DFT results

gaseous GeF4(thf)⁺, doublet, in loosely held pieces, cation of: tetrafluoro(tetrahydrofuran)germanium / ωB97X-D3(BJ) / shortest Ge-F distance: 1.684 Å / Ge-O distance: 4.121 Å